Formula & Symmetry & Method & Elastic constant C44 [GPa] & Polycrystalline Poisson's ratio ν (Hill average) & vL (polycrystal) [km/s] & Transverse sound velocity vt of the polycrystalline aggregate [km/s] & θD from elastic constants [K] \\
\hline
MgHg2Te3 & P-3m1, no. 164 & PET-OMAD-S (machine-learned potential) & 9.91 & 0.388 & 2.751 & 1.177 & 132.3 \\